First-principles data

## BaO4Sn3 (P-62c, no. 190)
r2SCAN meta-GGA results
mean electron mass: 0.54 m_e

## Fe2Se3 (R-3, no. 148), at the lattice parameters of Fe2S3
PBEsol+DMFT results
largest lasting moment of a d shell in the paramagnet: 0.531 μB
largest instantaneous moment of a d shell: 1.685 μB
mass enhancement of the quasiparticles: 1.502

## CoFe2Mn3 (P2/m, no. 10), (010) in-plane biaxial strain of -1.5%, no out-of-plane cell relaxation
GGA-PBEsol results
density of states within about 0.4 eV of the Fermi level: 1.254 states/eV per atom
largest spin moment on one atom: 1.041 μB
energy relative to the unstrained cell: 10.35 meV/atom
mean in-plane stress, positive in tension: -11.32 GPa

## TaNb2Cr2N5 (Imm2)
TASK results
net moment: 0.6 μB/atom

## FeIr3 (Pm-3m, no. 221)
TM results
remark: not the ground state; doubtful
calculated band gap: 0.0 eV

## C3Mo2NTi2 (R-3m, no. 166), at the lattice parameters of Ti2Cr2C3N
r²SCAN+rVV10 results
calculated band gap: 0.0 eV

## fluorite CaF2, (110) in-plane biaxial strain of +3%, no out-of-plane cell relaxation
SCAN+rVV10 results
mean electron mass: 0.56 m_e

## CuTe8Ti4 (F-43m, no. 216)
GGA-PBEsol results
Poisson's ratio (Hill average): 0.332
longitudinal speed of sound in a polycrystal: 3.509 km/s
transverse speed of sound in a polycrystal: 1.760 km/s
elastic Debye temperature: 199.3 K

## BiGd4S4Sb (P4/mmm, no. 123)
MACE-MPA-0 (machine-learned potential) results
remark: without LO-TO splitting
top optical phonon: 306 cm-1

## L12 ZrIr3 (Pm-3m)
HSE03 results
calculated band gap: 0.0 eV

## Mn (P6_3/mmc, no. 194)
DFT-LDA results
calculated band gap: 0.0 eV
measured: Mn (phase not stated): band gap = 0 eV (a metal, no gap)

## Al3Ga2MnY3 (P-62m, no. 189)
PBEsol+DMFT results
largest lasting moment of a d shell in the paramagnet: 3.012 μB
largest instantaneous moment of a d shell: 3.256 μB